First-principles data

| formula | space group | system | theory | remark | result |
|---|---|---|---|---|---|
| Cr2PtB2 | Immm | - | r2SCAN+rVV10 | not the ground state; doubtful | DOS within ~0.2 eV of EF 0.666 states/eV per atom |
| HfRuGe | P6̄2m, #189 | - | PBEsol | - | DOS within ~0.2 eV of EF 0.413 states/eV per atom |
| Li₇Al | P1̄, #2 | - | MS-B86bl | - | DOS within ~0.2 eV of EF 0.363 states/eV per atom |
| Nb₆FePd | Pm3̄, #200 | - | r2SCAN+rVV10 | - | DOS within ~0.2 eV of EF 0.715 states/eV per atom |
| VCo4Al3 | P4/mmm | - | WC | - | DOS within ~0.2 eV of EF 0.674 states/eV per atom; spin polarisation in the vicinity of the Fermi level 50.74 %; maximum site-projected spin moment 0.674 Bohr magnetons |
| ZrAu₂Al | P6₃/mmc, #194 | biaxial ε∥ = -0.8%, (0001) plane | LAK | - | DOS within ~0.2 eV of EF 0.512 states/eV per atom |
| Ti₃Nb₂Ru₃ | Cmmm, #65 | - | r2SCAN | - | DOS within ~0.2 eV of EF 0.704 states/eV per atom |
| Pd6SiSb | P4/mmm | on the lattice of Ni6SiSb | PBEsol | - | DOS within ~0.2 eV of EF 0.249 states/eV per atom |
| Ta₂Ru | C2/m, #12 | +2.4% [100] uniaxial strain | optB88-vdW | - | DOS within ~0.2 eV of EF 0.705 states/eV per atom |
| CdCeCu₂ | P6₃/mmc, #194 | - | r2SCAN | doubtful: the average over energy may be far from the value at the Fermi level itself, and can even change the other way | DOS within ~0.2 eV of EF 1.331 states/eV per atom |
| PdAu5Zn4 | Cmmm | - | HSE06 | - | DOS within ~0.2 eV of EF 0.242 states/eV per atom |
| MnRh₅Ag₂ | I4/mmm, #139 | using the MnRh₅Cu₂ cell parameters | HSE06 | - | DOS within ~0.2 eV of EF 0.581 states/eV per atom; spin polarisation in the vicinity of the Fermi level 20.72 %; maximum site-projected spin moment 3.889 Bohr magnetons |
| AgMnAuAsTe4 | I-4 | - | PBEsol+SOC | - | DOS within ~0.2 eV of EF 0.292 states/eV per atom; maximum site-projected spin moment 3.926 Bohr magnetons; largest absolute orbital contribution to an atom's magnetic moment 0.058 Bohr magnetons |
| Ni₅InSn₂ | R3m, #160 | pressurized to 2 GPa | r2SCAN | - | DOS within ~0.2 eV of EF 0.586 states/eV per atom |
| rock-salt CdTe | Fm-3m | +0.75% biaxial strain in the (111) plane | r2SCAN | - | DOS within ~0.2 eV of EF 0.413 states/eV per atom; mean Fermi speed 5.008 10⁵ m/s; energy difference ΔE with respect to the unstrained lattice 0.552 meV per atom; mean biaxial stress (tension positive) 0.586 GPa |
| TiOCl | Pmmn, #59 | - | rev-vdW-DF2 | doubtful: the average over energy may be far from the value at the Fermi level itself, and can even change the other way | DOS within ~0.2 eV of EF 0.521 states/eV per atom |
| Sr₂Cu₂Al | R3̄m, #166 | biaxial ε∥ = +2.4%, (0001) plane | HSE06 | - | DOS within ~0.2 eV of EF 0.522 states/eV per atom |
| Y₄Po₃Te | Pm3̄m, #221 | - | LDA | - | DOS within ~0.2 eV of EF 0.649 states/eV per atom |
| ordered ScBiTe₀.₅Se₀.₅ | P4mm, #99 | biaxial ε∥ = +2%, (100) plane | r2SCAN+rVV10 | - | DOS within ~0.2 eV of EF 0.109 states/eV per atom; energy difference ΔE with respect to the unstrained lattice 4.482 meV per atom; mean biaxial stress (tension positive) 1.418 GPa |
| Sc3Sn | Pm-3m | - | PBEsol | - | DOS within ~0.2 eV of EF 1.957 states/eV per atom; mean Fermi speed 1.941 10⁵ m/s; Voigt–Reuss–Hill shear modulus 33.20 GPa; modulus of elasticity (Hill average) 86.02 GPa; C11 99.55 GPa; C12 55.42 GPa |
| NbPd2 | Immm | -1.2% biaxial strain in the (001) plane | rMS-RPBEl | - | DOS within ~0.2 eV of EF 0.608 states/eV per atom; mean Fermi speed 5.626 10⁵ m/s |
| VMnGaC | P6₃mc, #186 | - | r2SCAN+rVV10 | - | DOS within ~0.2 eV of EF 0.301 states/eV per atom; spin polarisation in the vicinity of the Fermi level -61.59 %; maximum site-projected spin moment 2.872 Bohr magnetons |
| MgTaOs2 | P4/mmm | - | PBEsol | - | DOS within ~0.2 eV of EF 0.650 states/eV per atom; mean Fermi speed 4.430 10⁵ m/s; Voigt–Reuss–Hill shear modulus 106.8 GPa; modulus of elasticity (Hill average) 274.9 GPa; C11 377.2 GPa; C12 174.3 GPa |
| Sc₅In₄Ge | P4/mmm, #123 | +3% equibiaxial strain in (110), other strain components zero | r2SCAN | - | DOS within ~0.2 eV of EF 0.996 states/eV per atom; energy difference ΔE with respect to the unstrained lattice 18.84 meV per atom; mean biaxial stress (tension positive) 4.412 GPa |